Calculated properties

[r²SCAN+rVV10] t-HfO2 (101) slab in vacuum (P42/nmc, 6 cation layers), indexed on a 3.6 × 3.6 × 5.2 Å cell, bare, doped with 1 Nb for Hf and 1 N for O per 45 Å² cell, dopants in the outermost cation layer (remark: this method missed its lab check; the doped film is only metastable; the doped film is only metastable with the dopants in the middle): segregation energy from the film's middle (negative if favorable) = -0.292 eV per Nb